DFT results

With r2SCAN+rVV10, we obtain for an unsupported (101) nanosheet comprising 8 cationic layers of orthorhombic Pca21-Hf0.5Zr0.5O2 (polar axis c, Hf and Zr in alternate planes, with 2 H2O taken up on each face per 37 Å² cell) (remark: not checked against measurements; it may have no barrier to the lower form; only metastable) a mean cation q_Bader (cation layer 1 from the +P face) of 2.65 e, a mean cation q_Bader (cation layer 2 from the +P face) of 2.66 e, a mean cation q_Bader (cation layer 3 from the +P face) of 2.67 e, a mean cation q_Bader (cation layer 4 from the +P face) of 2.67 e, a mean cation q_Bader (cation layer 5 from the +P face) of 2.68 e and a mean cation q_Bader (cation layer 6 from the +P face) of 2.67 e.